HfN [No. 225], freestanding 1.35 nm (100) film, 6 atomic layers, 300 K, current along [011] by PBEsol + non-self-consistent spin-orbit coupling on rescaled r2SCAN geometries (remark: not checked against measurements) -> G_ball/W 15.6 G₀/nm, area-specific ballistic conductance G_bal/A 0.895 ×10¹⁵ S/m², ballistic conductance per unit area relative to bulk 0.781, σ/σ_bulk (same constant τ) 0.729
CuAl2 [I4/mcm], free-standing 3.11 nm thick (110) film, 29 atomic layers, both faces Al-terminated and cut 1.35 Å above the next Al layer, with 4.9 F atoms/nm² adsorbed in an ordered layer on the top face, 300 K, current along [1-1-1] by PBEsol on rescaled r2SCAN geometries (remark: not checked against measurements) -> G_ball/W (ΔEF = -0.2 eV) 26.7 G₀/nm, G_ball/W (ΔEF = -0.1 eV) 27.6 G₀/nm, G_ball/W (ΔEF = +0.1 eV) 28.4 G₀/nm, G_ball/W (ΔEF = +0.2 eV) 26.9 G₀/nm
Al2Sc [No. 227], freestanding 0.5 nm (100) film, 5 atomic layers, both faces Al-terminated, 300 K, current along the less conductive in-plane <110> axis by RPBE on rescaled r2SCAN geometries (remark: not checked against measurements) -> G_ball/W 2.83 G₀/nm, area-specific ballistic conductance G_bal/A 0.430 ×10¹⁵ S/m², ballistic conductance per unit area relative to bulk 0.807, σ/σ_bulk (same constant τ) 0.931
Re [No. 194], freestanding 2.9 nm (0001) film, 13 atomic layers, 300 K, current along [11-20] by RPBE on rescaled r2SCAN geometries (remark: not checked against measurements; a lower magnetic state may have been missed) -> G_ball/W (ΔEF = -0.2 eV) 46.1 G₀/nm, G_ball/W (ΔEF = -0.1 eV) 43.1 G₀/nm, G_ball/W (ΔEF = +0.1 eV) 38.5 G₀/nm, G_ball/W (ΔEF = +0.2 eV) 37.8 G₀/nm